Simulation summary

Calculations on the N–Ti complex (Nᵢ–Ti_Hf) in baddeleyite-type HfO₂ (charge +2, spin 1/2, about C1 symmetry, nucleus: O with 4 Hf at 2.08 to 2.26 Å, 2.46 Å from the atom with the most spin) with r2SCAN on HSE06 geometries (remark: in a test radical the isotropic part was over 25% off the all-electron value) yield a Fermi contact hyperfine coupling a_iso of ¹⁷O of -11.2 MHz and an electron–nuclear dipolar coupling constant T for ¹⁷O (A∥ = A_iso + 2T) of -3.08 MHz.

Calculations on the Zn–Ga complex (Zn_Al–Ga_Al) in sapphire (Al₂O₃) (charge 0, spin 1/2, about C1 symmetry, nucleus: O with 3 Al at 1.88 to 2.02 Å, with the most spin) with r2SCAN on HSE06 geometries (remark: HSE06, which gave the structure, may spread the hole too far; in a test radical the isotropic part was over 25% off the all-electron value) yield a Fermi contact hyperfine coupling a_iso of ¹⁷O of -63.5 MHz and an electron–nuclear dipolar coupling constant T for ¹⁷O (A∥ = A_iso + 2T) of -75.0 MHz.

Calculations on K at an interstitial site (Kᵢ) in alpha-quartz O₂Si (charge 0, spin 1/2, about C1 symmetry, nucleus: O with 2 Si at 1.58 to 1.68 Å, 1.68 Å from the atom with the most spin) with r2SCAN on HSE06 geometries (remark: this charge is never the stable one; in a test radical the isotropic part was over 25% off the all-electron value) yield a Fermi contact hyperfine coupling a_iso of ¹⁷O of -141 MHz and an electron–nuclear dipolar coupling constant T for ¹⁷O (A∥ = A_iso + 2T) of -14.5 MHz.

With r2SCAN on HSE06 geometries, we obtain for the Zn–F complex (Zn_Ga–F_O) in β-Ga₂O₃ (C2/m, No. 12) (charge +1, spin 1/2, on the Ga site with 4 O at a mean 1.84 Å and the O site with 3 Ga at a mean 1.91 Å, about C1 symmetry, nucleus: O with 2 Ga at 1.90 to 2.03 Å and 1 Zn at 1.96 Å, with the most spin) (remark: in a test radical the isotropic part was over 25% off the all-electron value) a Fermi contact hyperfine coupling a_iso of ¹⁷O of -95.2 MHz and an electron–nuclear dipolar coupling constant T for ¹⁷O (A∥ = A_iso + 2T) of -93.4 MHz.

Calculations on the N–La complex (N_O–La_Zr) in m-O₂Zr (charge +1, spin 1/2, on the O site with 3 Zr at a mean 2.09 Å, about C1 symmetry, nucleus: O with 1 N at 1.38 Å and 3 Zr at 2.29 to 2.33 Å, 1.38 Å from the atom with the most spin) with PBEsol on HSE06 geometries yield a Fermi contact hyperfine coupling a_iso of ¹⁷O of -6.21 MHz, an electron–nuclear dipolar coupling constant T for ¹⁷O (A∥ = A_iso + 2T) of -24.6 MHz, a ¹⁷O CQ of -10.7 MHz and a spin density integrated over the atom's Voronoi cell of 0.144 electrons.

Calculations on the vacancy–Sc complex (V_Mg–Sc_Mg) in rock-salt MgO (charge +1, spin 1, about C2v symmetry, nucleus: O with 6 Mg at 2.06 to 2.13 Å, 2.94 Å from the atom with the most spin, mean of 2 alike) with r2SCAN on HSE06 geometries (remark: HSE06, which gave the structure, may spread the hole too far; in a test radical the isotropic part was over 25% off the all-electron value) yield a Fermi contact hyperfine coupling a_iso of ¹⁷O of -1.56 MHz and an electron–nuclear dipolar coupling constant T for ¹⁷O (A∥ = A_iso + 2T) of -2.76 MHz.

With r2SCAN on HSE06 geometries, we obtain for a Ni atom occupying a Hf lattice site (Ni_Hf) in HfO₄Si (I4₁/amd, No. 141) (charge 0, spin 1, about C1 symmetry, nucleus: O with 1 Si at 1.63 Å, 1 Hf at 2.06 Å and 1 Ni at 2.14 Å, 2.14 Å from the atom with the most spin) (remark: in a test radical the isotropic part was over 25% off the all-electron value) a Fermi contact hyperfine coupling a_iso of ¹⁷O of -18.3 MHz and an electron–nuclear dipolar coupling constant T for ¹⁷O (A∥ = A_iso + 2T) of -4.40 MHz.

With r2SCAN on HSE06 geometries, we obtain for the vacancy–F complex (V_Ge–F_O) in hexagonal GeO₂ (charge 0, spin 1/2, about C1 symmetry, nucleus: O with 2 Ge at 1.74 to 1.75 Å, 2.88 Å from the atom with the most spin) (remark: in a test radical the isotropic part was over 25% off the all-electron value) a Fermi contact hyperfine coupling a_iso of ¹⁷O of -11.2 MHz and an electron–nuclear dipolar coupling constant T for ¹⁷O (A∥ = A_iso + 2T) of -3.20 MHz.